1. Mo2C (No. 60), Cl_{i} migration: PBEsol on rescaled r2SCAN geometries (remark: not checked against measurements; the lowest interstitial has a host atom off its site, which may take a high barrier to reach; in the undisturbed crystal it would dissolve less, bind to vacancies more strongly and perhaps move faster; the small cell strains the saddle, raising its energy; reaching this path from the most stable site may cost more) E_m in the (010) plane (w/o ZPE) 2.37 eV, energy barrier to diffusion parallel to the (010) plane with zero-point vibrational energy from r2SCAN 2.36 eV